Simulation summary

LAK on r²SCAN geometries predicts that a Ga atom (with a share of the trapped electrons; neighbours O at 1.90, 1.96, 2.02 and 2.07 Å; nearest metal In at 2.71 Å; 4.5 Å from the defect) at interstitial H (charge -1; as a hydroxyl; nearest metals Ga at 2.3 Å, Ga at 2.4 Å, In at 2.6 Å, In at 2.8 Å and Ga at 3.0 Å) in amorphous oxide of In and Ga in the atomic ratio 2:1 (remark: such values missed their lab check; a learned potential made the glass; it may ionize in a larger cell; metals trap two of the electrons, and in HSE06 such forms are almost never as stable as charge +1; includes a lasting rearrangement of the glass) has a gallium-71 quadrupolar coupling C_Q of 6.5 MHz and an EFG tensor asymmetry of 0.23.

HSE06 on r²SCAN geometries gives a Zn atom (bonded to 4 O; 3.57 Å from the defect) at interstitial H (charge +1; as a hydroxyl; nearest metals Zn at 2.3 Å, Zn at 2.5 Å, Zn at 2.5 Å, Zn at 2.6 Å and Zn at 2.7 Å) in amorphous oxide of Ga and Zn in the atomic ratio 1:5 (remark: such values missed their lab check; a learned potential made the glass) a QCC C_Q for Zn-67 of 15.7 MHz.